First-principles data

## B2 La1 (space group P6/mmm)
DFT-r2SCAN results
lowest zone-centre optic mode frequency (negative when imaginary): 264.5 1/cm

## KLaO2 (space group R-3m), +1.2% biaxial strain in the (10-10) plane
DFT (LDA) results
lowest zone-centre optic mode frequency (negative when imaginary): 87.09 1/cm

## CuInTe2 (space group I-42d)
PET-OMat-S (machine-learned potential) results
lowest zone-centre optic mode frequency (negative when imaginary): 46.50 1/cm

## WS2 (tungsten disulfide), sheet
PET-OMat-S (machine-learned potential) results
lowest zone-centre optic mode frequency (negative when imaginary): 287.9 1/cm

## Na3 Nb1 O8 (space group I-42m)
MACE-MPA-0 (machine-learned potential) results
lowest zone-centre optic mode frequency (negative when imaginary): -33.09 1/cm

## Nb1 O6 Sr2 Zr1 (space group P4/mmm)
DFT-PBE results
lowest zone-centre optic mode frequency (negative when imaginary): 27.38 1/cm

## Al2 Bi1 La1 O6 (space group R3)
PET-OMat-S (machine-learned potential) results
lowest zone-centre optic mode frequency (negative when imaginary): 90.47 1/cm

## Co2 O1 Te1 (space group P3m1)
PET-OMat-S (machine-learned potential) results
remark: doubtful: it relaxed to a cell whose proportions differ from the given one's by over 8%
lowest zone-centre optic mode frequency (negative when imaginary): 60.24 1/cm

## rutile germanium dioxide, ε_biax = +1.6% in the (001) plane
DFT-r2SCAN results
lowest zone-centre optic mode frequency (negative when imaginary): 172.8 1/cm

## C4 Nb3 Ta3 (space group P3m1)
PET-OMAD-S (machine-learned potential) results
lowest zone-centre optic mode frequency (negative when imaginary): -55.99 1/cm

## antifluorite lithium oxide, ε_biax = +1.2% in the (110) plane
WC results
lowest zone-centre optic mode frequency (negative when imaginary): 413.7 1/cm

## H4 Mg1 O4 Zn1 (space group C2/m), -0.75% strain applied along the [010] axis
PET-OMat-S+D3(BJ) (machine-learned potential) results
lowest zone-centre optic mode frequency (negative when imaginary): 141.9 1/cm